## NbI5 (P21/c), S substituting for I (site 2 of 5), 1 in 20
r²SCAN+D3(BJ) results
lattice constant a: 10.68 Å
lattice parameter b: 6.380 Å
cell length c: 14.05 Å
average distance from the impurity site to its closest neighbour: 2.151 Å
per-atom volume change ΔV/V0: -2.593 %

## GaIn5N4As2 (P1), tin-for-arsenic substitution (next to 1 Ga and 3 In), 1 in 4
r²SCAN results
lattice constant a: 3.634 Å
lattice parameter b: 6.215 Å
cell length c: 10.14 Å
average bond length at the dopant site (4 nearest neighbors): 2.646 Å
per-atom volume change ΔV/V0: 1.552 %

## SnZnAg2S4 (I-42m)
HSE06 results
lattice constant a: 5.516 Å
cell length c: 12.22 Å
measured: a = 5.786, c = 10.829 Å (pirquitasite, stannite type)

## cinnabar-type HgTe, zirconium-for-mercury substitution, 1 in 12
PBEsol results
remark: doubtful
lattice constant a: 4.369 Å
per-atom volume change ΔV/V0: -3.297 %

## Al4Sc5La (P4/mmm), yttrium-for-lanthanum substitution, 1 in 4
r²SCAN results
lattice constant a: 3.376 Å
cell length c: 18.76 Å
average bond length at the dopant site (12 nearest neighbors): 3.468 Å
per-atom volume change ΔV/V0: -0.420 %

## Al2GaInP4 (Pmm2)
r²SCAN results
lattice constant a: 3.938 Å
lattice parameter b: 7.900 Å
cell length c: 5.566 Å

## Ni3MnMg2 (P6_3/mmc)
r²SCAN results
lattice constant a: 4.914 Å
cell length c: 7.749 Å

## Al4CoIr2La (R-3m)
r²SCAN results
lattice constant a: 4.169 Å
cell length c: 26.97 Å